Simulation summary

chalcopyrite CuAlTe$_{2}$, temperature: 900, bands: hse06, carriers: electrons, doping: 19 by AMSET without the carriers' screening of phonons (r2SCAN's bands fitted to HSE06's, with spin-orbit coupling) → intrinsic electron–polar-phonon scattering rate at 900 K 72.1 per ps, n-type Seebeck coefficient S (10¹⁹ cm⁻³, 900 K, AMSET) -491 μV/K
CdAlBiTe (space group R3m) by AMSET without the carriers' screening of phonons (r2SCAN's bands fitted to HSE06's, with spin-orbit coupling) → intrinsic electron–polar-phonon scattering rate at 900 K 23.6 per ps